Within HSE06, a (110)-oriented surface of tetragonal Al3 Ni1 Ru2 in P4/mmm (6.3 Å thick) is found to have a density of states within about 0.2 eV of the Fermi level of 0.271 states/eV per atom.
Within MS-B86bl, CaSc2Pt3 in P4/mmm is found to have a density of states within about 0.2 eV of the Fermi level of 0.537 states/eV per atom.
Within PBEsol, a (110)-oriented surface of orthorhombic Pt1 Ta1 in Cmcm (5.4 Å thick) is found to have a density of states within about 0.2 eV of the Fermi level of 1.038 states/eV per atom.
Within PBEsol, a (110)-oriented surface of half-Heusler TbPtSb (4.6 Å thick) is found to have a density of states within about 0.2 eV of the Fermi level of 2.843 states/eV per atom, a spin polarisation near the Fermi level of -91.62 % and a largest spin moment on one atom of 5.756 μB.
A (100)-oriented surface of orthorhombic Ni3 Sb1 Sn2 in Cmcm (11.8 Å thick) was studied in EV93, where its density of states within about 0.2 eV of the Fermi level equals 0.626 states/eV per atom.
A (311) thin film of Ni1 Si2 (thickness ≈ 15 Å, Ge substituted for the outermost Si) was studied in BEEF-vdW, where its density of states within about 0.2 eV of the Fermi level equals 0.203 states/eV per atom.
Within HSEsol, a (101)-oriented surface of tetragonal Bi1 Lu2 O2 in I4/mmm (3.6 Å thick) is found to have a density of states within about 0.2 eV of the Fermi level of 0.286 states/eV per atom.
A (110)-oriented surface of tetragonal Au1 Cu2 in I4/mmm (4.3 Å thick) was studied in WC, where its density of states within about 0.2 eV of the Fermi level equals 0.344 states/eV per atom.
A (110) thin film of Cu2 Gd1 In1 (thickness ≈ 9 Å, Lu substituted for the outermost Gd) was studied in PBEsol, where its density of states within about 0.2 eV of the Fermi level equals 0.574 states/eV per atom, its spin polarisation near the Fermi level equals -1.59 % and its largest spin moment on one atom equals 6.990 μB.
A (001)-oriented surface of cubic B12 Zr1 in Fm-3m (7.4 Å thick) was studied in r2SCAN, where its density of states within about 0.2 eV of the Fermi level equals 0.222 states/eV per atom.
A (110) film of Sr3MgIn2 (about 9 Å thick) was studied in WC, where its density of states within about 0.2 eV of the Fermi level equals 0.949 states/eV per atom.
tetragonal Pt4 Si3 Sr2 in I-4m2 was studied in HSEsol, where its density of states within about 0.2 eV of the Fermi level equals 0.446 states/eV per atom.
Within BEEF-vdW, a (001)-oriented surface of tetragonal Au4 Hf1 Pd4 in I4/mmm (3.9 Å thick) (remark: doubtful) is found to have a density of states within about 0.2 eV of the Fermi level of 0.286 states/eV per atom.
Within HSE06+D3(BJ), a sheet of NbTe2 in P-6m2 (3 layers) is found to have a density of states within about 0.2 eV of the Fermi level of 0.784 states/eV per atom.
A (100)-oriented surface of tetragonal Ag1 Al2 Ti1 in I-4m2 (7.8 Å thick) was studied in PBEsol+SOC, where its density of states within about 0.2 eV of the Fermi level equals 1.001 states/eV per atom.
Within PBEsol, a (110) thin film of Ga1 Ni2 Zr1 (thickness ≈ 8 Å, Al substituted for the outermost Ga) is found to have a density of states within about 0.2 eV of the Fermi level of 0.595 states/eV per atom.
Within vdW-DF-C09, a (110)-oriented surface of tetragonal Ag1 La1 Mg1 Y1 in P4mm (5.3 Å thick) is found to have a density of states within about 0.2 eV of the Fermi level of 0.967 states/eV per atom.
A (100)-oriented surface of tetragonal Ag1 Al4 Cu2 in I4mm (5.5 Å thick) was studied in WC (remark: doubtful: the cells may differ in a second way, such as a distortion that only some of them made, so their differences needn't come from the stated change), where its density of states within about 0.2 eV of the Fermi level equals 0.389 states/eV per atom.
Within BLYP, a (110) thin film of Cu2 La1 Sb1 Sn1 (t_film ≈ 9 Å, surface ∥ parent {100}_tet) is found to have a density of states within about 0.2 eV of the Fermi level of 0.421 states/eV per atom.
Within r²SCAN+rVV10, a free-standing 2D crystal of monoclinic Nb2 Pt1 S6 in C2/m (number of layers: 1) is found to have a density of states within about 0.2 eV of the Fermi level of 0.134 states/eV per atom.
Within LDA, monoclinic Mo1 Nb1 S4 in Cm is found to have a density of states within about 0.2 eV of the Fermi level of 0.532 states/eV per atom.
Within optB86b-vdW, a (100)-oriented surface of tetragonal Cu8 Ir1 in I4/mmm (7.6 Å thick) is found to have a density of states within about 0.2 eV of the Fermi level of 0.476 states/eV per atom.
Within HSE12s, the (110) surface of Pd4AgO8 in C2/m (10.4 Å film) is found to have a density of states within about 0.2 eV of the Fermi level of 0.428 states/eV per atom.
Within LDA, the (100) surface of Ni8SnAs2 in P-1 (8.2 Å film) is found to have a density of states within about 0.2 eV of the Fermi level of 0.830 states/eV per atom.